Calculated properties

Fe3Ni2 in Immm, (001) surface plane, 20.0 Å film | MEAM (force field) | surface energy per unit area 2.19 J/m2
CoPtSi4 in R-3m, (11-20) surface plane, 3.9 Å film | r2SCAN+rVV10 | surface energy per unit area 1.71 J/m2
BaCr2As2 in I4/mmm, (101) surface plane, 7.6 Å film | DFT (r2SCAN) (remark: not the ground state; doubtful: it includes the strain energy of another functional's geometry) | surface energy per unit area 1.16 J/m2
BaPbSn2S4 in C2/m, (010) surface plane, 4.2 Å film | DFT (PBEsol) | surface energy per unit area 0.24 J/m2
B2NAs in C2/m, (010) surface plane, 5.2 Å film | r2SCAN+rVV10 (remark: doubtful: it includes the strain energy of another functional's geometry) | surface energy per unit area 0.93 J/m2
WAlN2 in P3m1, (11-20) surface plane, 6.0 Å film | PET-OMat-S (machine-learned potential) | surface energy per unit area 1.56 J/m2
wurtzite zinc sulphide, (11-20) surface plane, 3.8 Å film | DFT (PBEsol) (remark: doubtful: it includes the strain energy of another functional's geometry) | surface energy per unit area 0.49 J/m2
orthorhombic copper germanium selenide in Imm2, (010) surface plane, 11.9 Å film | DFT (PBE) | surface energy per unit area 0.23 J/m2
NbSiAs in P4/nmm, (100) surface, 10.5 Å film | DFT (PBE) | surface energy per unit area 1.82 J/m2
PtHgSn in F-43m, (110) surface plane, 6.8 Å film | DFT (PBEsol) | surface energy per unit area 0.85 J/m2
beta-strontium disilicide in I4_1/amd, (100) surface plane, 4.4 Å film | rev-vdW-DF2 (remark: doubtful: it includes the strain energy of another functional's geometry) | surface energy per unit area 1.00 J/m2
Ta5NbN6 in P-62m, (10-10) surface plane, 13.5 Å film | DFT (r2SCAN) | surface energy per unit area 3.33 J/m2
W3Mo2 in C2/m, (100) surface, 7.0 Å film | DFT (PBEsol) | surface energy per unit area 3.76 J/m2
3R-copper indium oxide, (11-20) surface plane, 10.1 Å film | LDA+U (remark: doubtful: it includes the strain energy of another functional's geometry) | surface energy per unit area 1.18 J/m2
Cd2PI in P3m1, (11-20) surface, 8.7 Å film | DFT (PBE) (remark: doubtful: it includes the strain energy of another functional's geometry) | surface energy per unit area 0.24 J/m2
CoNi in R-3m, (10-10) surface plane, 5.6 Å film | EAM (force field) | surface energy per unit area 2.13 J/m2
Zn5S4Te in I-4m2, (100) surface, 5.9 Å film | DFT (PBE) (remark: doubtful: it includes the strain energy of another functional's geometry) | surface energy per unit area 0.37 J/m2
NbPS in Immm, (001) surface, 12.0 Å film | DFT (r2SCAN) (remark: doubtful: it includes the strain energy of another functional's geometry) | surface energy per unit area 1.30 J/m2
Ca2In in Pnma, (010) surface plane, 8.0 Å film | DFT (r2SCAN) (remark: doubtful: it includes the strain energy of another functional's geometry) | surface energy per unit area 0.73 J/m2
ordered Sc0.5Al0.5N in R3m, (11-20) surface plane, 11.5 Å film | rSCAN (remark: doubtful: it includes the strain energy of another functional's geometry) | surface energy per unit area 1.49 J/m2
SiWO4 in Cmmm, (100) surface plane, 12.7 Å film | PET-OMAD-S (machine-learned potential) | surface energy per unit area 1.79 J/m2
ordered Hf0.5Ti0.5O2 in P-42_1m, (100) surface plane, 7.1 Å film | SevenNet-0 (machine-learned potential) | surface energy per unit area 0.93 J/m2
Co2HfSi2 in I4/mmm, (100) surface plane, 3.7 Å film | DFT (PBEsol) | surface energy per unit area 2.61 J/m2
TaWN2 in P3m1, (11-20) surface, 6.1 Å film | DFT (PBE) (remark: doubtful: it includes the strain energy of another functional's geometry) | surface energy per unit area 1.24 J/m2
TaVNbWO8 in Imm2, (100) surface plane, 10.0 Å film | WC (remark: doubtful: it includes the strain energy of another functional's geometry) | surface energy per unit area 1.32 J/m2
CsRbSe in P4/nmm, (100) surface, 8.6 Å film | DFT (PBEsol) | surface energy per unit area 0.22 J/m2
InGaPSb in P3m1, (11-20) surface plane, 8.4 Å film | DFT (PBEsol) | surface energy per unit area 0.25 J/m2
ordered Ca0.5Sr0.5F2 in R-3m, (11-20) surface plane, 4.0 Å film | PET-OMAD-S (machine-learned potential) | surface energy per unit area 0.50 J/m2
PdNiSi2 in Pmc2_1, (010) surface plane, 5.9 Å film | PET-OMat-S (machine-learned potential) | surface energy per unit area 1.54 J/m2
β-gallium(III) oxide, (100) surface plane, 6.1 Å film | DFT (PBEsol) (remark: doubtful: it includes the strain energy of another functional's geometry) | surface energy per unit area 0.69 J/m2
CoPtGeSi in P2_1, (100) surface plane, 4.8 Å film | PET-OMat-S (machine-learned potential) | surface energy per unit area 0.69 J/m2
lead telluride in Fm-3m, (110) surface plane, 4.5 Å film | RPBE (remark: doubtful: it includes the strain energy of another functional's geometry) | surface energy per unit area 0.11 J/m2